With LDA, we obtain for ZrSiS (P4/nmm) (+1% biaxial strain in the (001) plane, other dimensions held) an energy relative to the unstrained structure of 3.274 meV atom⁻¹ and an average in-plane stress (tensile positive) of 3.454 GPa.
With rigid-ion Morse (force field), we obtain for Ba$_2$O$_6$SnTi (Fm$\bar{3}$m) ((110) plane strained biaxially by +2.25%, remaining dimensions unchanged) an energy relative to the unstrained structure of 15.22 meV atom⁻¹ and an average in-plane stress (tensile positive) of 7.652 GPa.
With SevenNet-l3i5 (machine-learned potential), we obtain for rutile TiO2 (P42/mnm) (-1.5% biaxial strain in the (001) plane) an energy relative to the unstrained structure of 4.924 meV atom⁻¹ and an average in-plane stress (tensile positive) of -4.997 GPa.
Calculations on alpha-iron (-1.2% [001] uniaxial strain) with PET-OMat-S (machine-learned potential) yield an energy relative to the unstrained structure of 0.871 meV atom⁻¹ and an axial stress under uniaxial loading (tensile positive) of -2.031 GPa.
Calculations on Ge$_2$TiZr (Amm2) (+1.5% [100] uniaxial strain) with PET-OMat-S (machine-learned potential) yield an energy relative to the unstrained structure of 1.583 meV atom⁻¹ and an axial stress under uniaxial loading (tensile positive) of 1.791 GPa.
With PBE, we obtain for AlIn$_3$Sb$_4$ (Pm) (+2% strain along the [100] axis, no transverse cell relaxation) an energy relative to the unstrained structure of 2.908 meV atom⁻¹ and an axial stress under uniaxial loading (tensile positive) of 1.333 GPa.
With PBE, we obtain for RbC8 (P6/mmm) (+1% biaxial strain in the (0001) plane) (remark: doubtful) an energy relative to the unstrained structure of 5.241 meV atom⁻¹.
With PBEsol, we obtain for calcite-type vanadium borate (-2.4% biaxial strain parallel to (0001)) (remark: doubtful) an energy relative to the unstrained structure of 13.61 meV atom⁻¹.
Calculations on Al$_5$As$_3$InP$_3$ (P1) (+3.6% strain along the [100] axis, no transverse cell relaxation) with SevenNet-0+D3(BJ) (machine-learned potential) yield an energy relative to the unstrained structure of 11.57 meV atom⁻¹ and an axial stress under uniaxial loading (tensile positive) of 4.533 GPa.
Calculations on half-Heusler NiMnSb (F-43m) (+2.4% uniaxial strain along [001], other dimensions held) with CHGNet 0.3.0 (machine-learned potential) yield an energy relative to the unstrained structure of 3.426 meV atom⁻¹ and an axial stress under uniaxial loading (tensile positive) of 2.412 GPa.
With PBEsol, we obtain for In$_2$O$_3$ (indium oxide) (P3$_1$21) (+0.5% biaxial strain parallel to (11$\bar{2}$0)) an energy relative to the unstrained structure of 0.374 meV atom⁻¹ and an average in-plane stress (tensile positive) of 1.214 GPa.
With EAM (force field), we obtain for Mo$_2$TaW$_2$ (Cm) (under +1.12% shear between [010] and [100]) an energy relative to the unstrained structure of 0.784 meV atom⁻¹ and a shear component of the stress tensor of 1.387 GPa.
Calculations on LaO$_6$Sc$_2$Y (P$\bar{3}$m1) ((0001) plane strained biaxially by -1.5%, remaining dimensions unchanged) with r2SCAN yield an energy relative to the unstrained structure of 8.098 meV atom⁻¹ and an average in-plane stress (tensile positive) of -5.891 GPa.
With PBEsol, we obtain for As$_3$Ga$_2$In (I$\bar{4}$m2) ((001) plane strained biaxially by +2.4%, remaining dimensions unchanged) an energy relative to the unstrained structure of 11.87 meV atom⁻¹ and an average in-plane stress (tensile positive) of 3.107 GPa.
Calculations on AlAs$_6$Ga$_5$ (P3m1) ((0001) plane strained biaxially by +2.4%, remaining dimensions unchanged) with PBEsol yield an energy relative to the unstrained structure of 13.11 meV atom⁻¹ and an average in-plane stress (tensile positive) of 3.761 GPa.
With PBE, we obtain for Al$_3$Fe$_2$Ga$_3$ (P2/m) (+0.5% biaxial strain parallel to (001)) an energy relative to the unstrained structure of 0.466 meV atom⁻¹ and an average in-plane stress (tensile positive) of 0.988 GPa.
With PET-MAD-S 1.6 (machine-learned potential), we obtain for Ge$_3$Mo$_5$ (I4/mcm) ((001) plane strained biaxially by +1.6%, remaining dimensions unchanged) an energy relative to the unstrained structure of 11.53 meV atom⁻¹ and an average in-plane stress (tensile positive) of 7.467 GPa.
Calculations on Cd2Zn3Se4Te (Imm2) (-1.5% biaxial strain in the (001) plane) with PET-OMAD-S+D3(BJ) (machine-learned potential) yield an energy relative to the unstrained structure of 2.013 meV atom⁻¹ and an average in-plane stress (tensile positive) of -0.877 GPa.
Calculations on a two-dimensional crystal of GaInS$_2$ (-2% equibiaxial in-plane strain) with PET-MAD-S 1.6 (machine-learned potential) yield an energy relative to the unstrained structure of 7.557 meV atom⁻¹ and a mean normal membrane stress (tension positive) of -2.103 N/m.
With SevenNet-0 (machine-learned potential), we obtain for Ag2AsO3F (C2/c) (-3% uniaxial strain along [100]) an energy relative to the unstrained structure of 1.032 meV atom⁻¹ and an axial stress under uniaxial loading (tensile positive) of -0.673 GPa.
With PBE+D3(BJ), we obtain for GaIn$_5$Se$_4$Te$_2$ (P3m1) (+1.2% biaxial strain parallel to (0001)) an energy relative to the unstrained structure of 1.798 meV atom⁻¹ and an average in-plane stress (tensile positive) of 0.797 GPa.
Calculations on SbAsP2 (P1) (+4.5% shear strain between [010] and [100]) with MACE-MPA-0+D3(BJ) (machine-learned potential) yield an energy relative to the unstrained structure of 7.054 meV atom⁻¹ and a shear component of the stress tensor of 2.324 GPa.
Calculations on AsNi$_6$P$_3$Sc (P$\bar{6}$m2) (-1.2% [0001] uniaxial strain) with PET-OMAD-S (machine-learned potential) yield an energy relative to the unstrained structure of 0.956 meV atom⁻¹ and an axial stress under uniaxial loading (tensile positive) of -2.280 GPa.
Calculations on Ge5Si (Imm2) (-2% uniaxial strain along [100]) with LDA yield an energy relative to the unstrained structure of 4.048 meV atom⁻¹ and an axial stress under uniaxial loading (tensile positive) of -3.071 GPa.
Calculations on AlAs$_3$Ga$_2$ (Imm2) ((001) plane strained biaxially by +1.5%, remaining dimensions unchanged) with PET-OMAD-S (machine-learned potential) yield an energy relative to the unstrained structure of 4.500 meV atom⁻¹ and an average in-plane stress (tensile positive) of 2.034 GPa.
With PET-MAD-S 1.6 (machine-learned potential), we obtain for NiSi$_4$Ti$_3$ (Pm) (-1% biaxial strain parallel to (001)) an energy relative to the unstrained structure of 1.772 meV atom⁻¹ and an average in-plane stress (tensile positive) of -2.034 GPa.
With PBE, we obtain for AlInN$_2$ (R3m) (+2% biaxial strain parallel to (0001)) an energy relative to the unstrained structure of 9.589 meV atom⁻¹ and an average in-plane stress (tensile positive) of 5.995 GPa.
With SevenNet-l3i5 (machine-learned potential), we obtain for AuMg$_3$ (P6$_3$/mmc) ((0001) plane strained biaxially by +1.6%, remaining dimensions unchanged) an energy relative to the unstrained structure of 4.422 meV atom⁻¹ and an average in-plane stress (tensile positive) of 2.058 GPa.
Calculations on α-germanium nitride (+3% biaxial strain parallel to (11$\bar{2}$0)) with CHGNet 0.3.0 (machine-learned potential) yield an energy relative to the unstrained structure of 12.85 meV atom⁻¹ and an average in-plane stress (tensile positive) of 5.404 GPa.
Calculations on wurtzite indium antimonide (+1% biaxial strain parallel to (10$\bar{1}$0)) with PET-MAD-S 1.6 (machine-learned potential) yield an energy relative to the unstrained structure of 1.957 meV atom⁻¹ and an average in-plane stress (tensile positive) of 0.842 GPa.
Calculations on a sheet of Mo3Se5S (+1.5% biaxial strain in its plane) with PW91 yield an energy relative to the unstrained structure of 5.610 meV atom⁻¹ and a mean normal membrane stress (tension positive) of 1.949 N/m.
With MACE-MPA-0 (machine-learned potential), we obtain for monoclinic rubidium molybdate (+2% [100] uniaxial strain) an energy relative to the unstrained structure of 0.708 meV atom⁻¹ and an axial stress under uniaxial loading (tensile positive) of 0.504 GPa.